Calculated properties

zinc oxide (space group P6_3mc, #186) was studied in r²SCAN with spin–orbit coupling (remark: The undoped crystal's own electrons and holes change the coefficient by 10 μV/K or more up to 10¹⁸ per cm³ at 900 K, and the second set's often at heavier doping and lower temperature too. Those values hang on the gap, and on giving electrons and holes the same relaxation time. r2SCAN usually makes a gap too narrow. HSE06 gives these bands a gap of 2.45 eV), where its ni(900 K) equals 5.3e+16 cm^-3.
Cu4CdZnSn2S8 (space group P-42m, #111) was studied in HSE06 with spin–orbit coupling, where its ni(600 K) equals 5.4e+14 cm^-3 and its ni(900 K) equals 4.4e+16 cm^-3.
YBi2O4Br (space group P4/mmm) was studied in r²SCAN with spin–orbit coupling, where its ni(900 K) equals 3.9e+15 cm^-3.
Within r²SCAN with spin–orbit coupling, AgInSeS (space group Cc, #9) (remark: The undoped crystal's own electrons and holes change the coefficient by 10 μV/K or more up to 10¹⁹ per cm³ at 900 K, and the second set's often at heavier doping and lower temperature too. Those values, of which some even have their sign reversed, hang on the gap, and on giving electrons and holes the same relaxation time. r2SCAN usually makes a gap too narrow. HSE06 gives these bands a gap of 1.22 eV) is found to have a ni(600 K) of 3e+16 cm^-3 and a ni(900 K) of 5.6e+17 cm^-3.
Within HSE06 with spin–orbit coupling, TiAl3-type NbGa3 is found to have a ni(300 K) of 4.5e+20 cm^-3, a ni(600 K) of 5e+20 cm^-3 and a ni(900 K) of 5.6e+20 cm^-3.
hafnium disulfide (space group P6_3/mmc, #194) was studied in HSE06 with spin–orbit coupling, where its ni(900 K) equals 2.5e+15 cm^-3.
magnesium mercury selenide (Mg3Hg2Se5) (space group I-4m2, #119) was studied in r²SCAN with spin–orbit coupling (remark: The undoped crystal's own electrons and holes change the coefficient by 10 μV/K or more up to 10¹⁸ per cm³ at 900 K, and the second set's often at heavier doping and lower temperature too. Those values hang on the gap, and on giving electrons and holes the same relaxation time. r2SCAN usually makes a gap too narrow. HSE06 gives these bands a gap of 1.35 eV), where its ni(600 K) equals 3e+15 cm^-3 and its ni(900 K) equals 1.2e+17 cm^-3.
Within r²SCAN with spin–orbit coupling, strontium platinum oxide (Sr2Pt3O8) (space group C2/m, #12) (remark: The undoped crystal's own electrons and holes change the coefficient by 10 μV/K or more up to 10¹⁸ per cm³ at 900 K, and the second set's often at heavier doping and lower temperature too. Those values hang on the gap, and on giving electrons and holes the same relaxation time. r2SCAN usually makes a gap too narrow. HSE06 gives these bands a gap of 2.90 eV) is found to have a ni(900 K) of 9.5e+16 cm^-3.